| Crystal | Symmetry | Case | Method | Remark | Result |
|---|---|---|---|---|---|
| V_O with 2 added H near the a-HfO$_{2}$/a-InGaZnO$_{4}$ interface | - | 0.8 Å into the a-InGaZnO$_{4}$ from interface 1 | r2SCAN | one site in one model; a nearby site is lower; a lower state of another sort isn't counted; includes a wider rearrangement of the stack; a lower structure may be missing; the passivant doesn't stay bonded at the defect; not checked against measurements | energy gained by binding 2 separate interstitial H atoms from 5.8 Å into a-InGaZnO$_{4}$ (positive if bound), E$_{F}$ at the top of the a-InGaZnO$_{4}$ valence band -0.58 eV; H binding energy, positive when bound, referenced to 2 separate H_i 5.8 Å into a-InGaZnO$_{4}$, E$_{F}$ at mid-gap of a-InGaZnO$_{4}$ -0.58 eV; dissociation energy into 2 separate interstitial H atoms 5.8 Å into amorphous InGaZnO$_{4}$ (positive if bound), Fermi level at the conduction band minimum of amorphous InGaZnO$_{4}$ -0.58 eV |
| alpha-Al2O3 | R-3c | Sb on Al's site, charge -1, spin 1/2, about C3 symmetry, nucleus: Al with 6 O at 1.80 to 1.99 Å, 3.94 Å from the atom with the most spin, mean of 3 alike | PBEsol on HSE06 geometries | - | aluminum-27 nuclear quadrupole coupling eQV_zz/h -5.09 MHz; spin density integrated over the atom's Voronoi cell 0.002 electrons |